DFT results

Hf₄InTe₈ (hafnium indium telluride) (#166)
functional: GGA-PBEsol
density of electronic states g(E) within roughly 0.4 eV on either side of the Fermi level: 0.368 states/eV per atom

laitakarite (Bi₄Se₃), Ag atom occupying a Bi lattice site (6-fold site), doped with 25% silver
functional: rVV10
calculated HOMO-LUMO gap: 0.000 eV

YZr2Co9 (R3m), neutral Y-on-Co antisite (site 5 of 5), 36-atom cell, from the pure elements
functional: GGA-PBEsol
E_form: 2.24 eV

K₂LiGaP₂ (potassium lithium gallium phosphide) (#72)
functional: HSE
remark: doubtful: it includes the strain energy of another functional's geometry
formation energy: -0.61 eV atom⁻¹

MnSnSb₂O₈ (#65), (010) surface plane, 10.2 Å thick film
functional: r²SCAN
remark: not the ground state
electron work function: 5.58 eV

MgGa2SnN4 (Pm), neutral Mg vacancy, 32-atom cell
functional: AM05
net spin magnetisation per cell: 2 μ_B
largest local magnetic moment (spin contribution): 0.475 μ_B

Hf₄AlP (hafnium aluminum phosphide) (#97), (100) surface plane, 16.3 Å thick film
functional: r²SCAN
calculated VBM–CBM gap: 0.00 eV

V6Cr4MoIn (Immm)
functional: r²SCAN
density of electronic states g(E) within roughly 0.4 eV on either side of the Fermi level: 0.835 states/eV per atom
energy relative to the composition-weighted average of V₆Cr₅In and V₆Mo₅In in their Immm forms: 14.87 meV atom⁻¹

MnAl₆Si₂ (manganese aluminum silicide) (#189), (101̄0) surface plane, 5.9 Å thick film
functional: LDA
electron work function: 4.26 eV

GaAlSeS (#164), nanosheet, 1 monolayer
functional: HSE06+D3
calculated VBM–CBM gap: 2.89 eV

TiSn₃S₃Se₅ (#6), nanosheet, 2-layer slab
functional: r2SCAN+rVV10
remark: doubtful
ionization energy: 6.38 eV

Cu2SiSe3 (Cmc21), (100) surface, 11.5 Å film
functional: HSE
ionization energy: 5.53 eV

Sc2Ti2CBi2, (001) film, about 15 Å thick (on the ordered crystal's own axes), with Lu for the outermost Sc
functional: r²SCAN
density of electronic states g(E) within roughly 0.2 eV on either side of the Fermi level: 0.651 states/eV per atom

ordered Sn₀.₈Ge₀.₂Te (#79), (100) surface plane, 14.7 Å thick film
functional: HSE12
calculated Eg (direct): 0.977 eV

Cr₂CoB₂ (chromium cobalt boride) (#127), neutral Co monovacancy, periodic cell with 40 atoms
functional: EV93
density of electronic states g(E) within roughly 0.4 eV on either side of the Fermi level: 0.943 states/eV per atom
near-EF spin polarization: -9.76 %
net spin magnetisation per cell: 17.31 μ_B
largest local magnetic moment (spin contribution): 1.168 μ_B

MnNi₆Ga intermetallic (#123), Fe atom occupying a Ni lattice site (next to 4 Mn and 8 Ni), sublattice concentration 1/24
functional: r²SCAN
energy of substitution: 0.37 eV

RbSmC₂O₆ (#15), (001) surface plane, 6.7 Å thick film
functional: GGA-PBEsol
average nearest-neighbor distance: 1.544 angstrom
film thickness (nucleus to nucleus): 5.242 angstrom
shortest interatomic distance: 1.275 angstrom

La4SbSe2S (Imma), (110) surface, 15.2 Å film
functional: r²SCAN
average nearest-neighbor distance: 2.998 angstrom
film thickness (nucleus to nucleus): 13.00 angstrom
shortest interatomic distance: 2.858 angstrom

Ca5Au4In (P4/mmm), Zn substituting for Au (site 2 of 2), 1 in 16
functional: GGA-PBEsol
energy of substitution: 1.06 eV

Sc₅Fe intermetallic (#12)
functional: r²SCAN
mean atomic volume: 21.6 Å3/atom

MgRuO₄ (magnesium ruthenium oxide) (#13)
functional: GGA-PBEsol
density of electronic states g(E) within roughly 0.4 eV on either side of the Fermi level: 0.617 states/eV per atom
isotropic shear modulus μ (Hill approximation): 67.65 GPa
aggregate Young's modulus Y (VRH): 175.3 GPa
VRH Poisson's ratio: 0.295
isotropic aggregate VP: 6.875 km/s
vt (polycrystal): 3.705 km/s

ThPd₂Ge₂ (thorium palladium germanide) (#139), (100) surface plane, 4.3 Å thick film
functional: MS-PBEl
remark: doubtful: it includes the strain energy of another functional's geometry
surface energy per unit area: 1.36 J/m2

SrMg₁₁Ni intermetallic (#12), neutral Ni monovacancy, 52-atom supercell, referenced to the pure elements
functional: LDA
remark: doubtful: it includes the strain energy of another functional's geometry
E_form: 0.66 eV

Mg₃Ru₃Ga₂B (magnesium ruthenium gallium boride) (#157), Pb atom occupying a Mg lattice site, sublattice concentration 1/9
functional: optB88-vdW
remark: doubtful: it includes the strain energy of another functional's geometry
energy of substitution: 1.92 eV

MgAl2O4 (Cmcm), Sb substituting for Mg, 1 in 10
functional: HSE
a-axis length: 2.800 angstrom
lattice constant b: 9.233 angstrom
lattice constant c: 9.449 angstrom
average nearest-neighbor distance at the 6-coordinate dopant site: 2.340 angstrom
change in average atomic volume: 2.811 %

Rb₂SnSb₂ (rubidium tin antimonide) (#15), Te atom occupying a Sb lattice site, sublattice concentration 1/12
functional: AM05
remark: doubtful: the moment doesn't fit the electron count, so bands are partly filled on this k-mesh
calculated largest gap near EF: 0.403 eV
calculated HOMO-LUMO gap: 0.000 eV

YGe (yttrium germanide) (#62), (100) surface plane, 3.9 Å thick film
functional: r2SCAN+rVV10
density of electronic states g(E) within roughly 0.2 eV on either side of the Fermi level: 1.068 states/eV per atom

Ti3Co2Pd2As4 (Pm), neutral As vacancy (next to 3 Co, 1 Pd and 4 Ti), 33-atom cell, from the pure elements
functional: PET-OMat-S (machine-learned potential)
E_form: 3.36 eV

MgCdZn₃Te₅ (magnesium cadmium zinc telluride) (#44), (010) surface plane, 8.8 Å thick film
functional: TM
electron affinity χ: 3.42 eV

Mg₂Sc₆O (magnesium scandium oxide) (#225)
functional: HSE
density of electronic states g(E) within roughly 0.2 eV on either side of the Fermi level: 0.705 states/eV per atom

Nb₂Ni intermetallic (#140), (100) surface plane, 12.3 Å thick film
functional: LDA
density of electronic states g(E) within roughly 0.2 eV on either side of the Fermi level: 1.218 states/eV per atom

Sc₂Fe₃Ir intermetallic (#166), neutral Ir-on-Fe antisite defect, periodic cell with 24 atoms
functional: r²SCAN
density of electronic states g(E) within roughly 0.4 eV on either side of the Fermi level: 0.535 states/eV per atom
near-EF spin polarization: -15.86 %
net spin magnetisation per cell: 25.24 μ_B
largest local magnetic moment (spin contribution): 2.809 μ_B